DFT results

According to PBEsol, Zn2CdS3 in #119 ((001) in-plane biaxial strain of -1.5%) has a softest optical mode frequency at q = 0 (negative if unstable) of 58.12 cm-1, an isotropic average of the lattice thermal conductivity tensor at 300 K of 12.78 W/mK, a lattice thermal conductivity κ⊥ (normal to c) at 300 K of 14.05 W/mK and a directionally averaged lattice thermal conductivity at 300 K without isotope scattering of 13.62 W/mK.
According to r²SCAN, BeZn3Te4 in P-43m (+3% biaxial strain in the (001) plane) has a softest optical mode frequency at q = 0 (negative if unstable) of 60.98 cm-1, an average ε∞ of 7.644 and a long-wavelength refractive index n∞ averaged over polarisation directions of 2.765.
According to HSE06, Zr2Ti2N3 in #12 (fixed Ti2V2N3 cell) has a calculated VBM–CBM gap of 0.0 eV.
At the RPA@r²SCAN level, LiSr2CuO4 in P4/mmm shows an E_form of -2.2 eV/atom.
According to r²SCAN, Zn4Hg4Se3S5 in #1 has a directionally averaged hole effective mass (harmonic mean) of 0.233 m0, a highest Γ-point phonon frequency of the simulation cell of 314.8 cm-1 and a ΔE_mix vs. Pna21 HgZnS2 and Pna21 HgZnSe2 of 1.749 meV per atom.
According to PBEsol, Y2PtCu in P4/mmm has a θD from elastic constants of 255.5 K.
At the OFR2 level, ZrSi2O6 in #162 shows an E_form of -3.0 eV/atom.
According to rigid-ion Morse (force field), 2H-CuScO2 (-2% [0001] uniaxial strain) has an energy difference ΔE with respect to the unstrained lattice of 7.794 meV per atom and an axial stress under uniaxial loading (tensile positive) of -9.870 GPa.
At the LDA level, NiTaP in #187 (fixed HfNiP cell) shows a net magnetization of 0.0 Bohr magnetons per atom.
According to HSE12s, AlGaTe3 in Cc (-1% biaxial strain in the (100) plane) (remark: without LO-TO splitting) has an ω_max(Γ) of 349 cm-1.
According to PBEsol, half-Heusler ZnLiSb (remark: without LO-TO splitting) has an ω_max(Γ) of 291 cm-1.
According to PBEsol+DMFT, NiCu2SiO4 in #10 has a largest long-lived d-shell local moment in the paramagnetic state of 1.868 μB and a largest instantaneous d-shell magnetic moment of 1.905 μB.